Computed values

crystal; space group; theory; remark; average volume per atom [A^3/atom]
GaRuMn2; P4/mmm; DFT (PBEsol); not the ground state; 13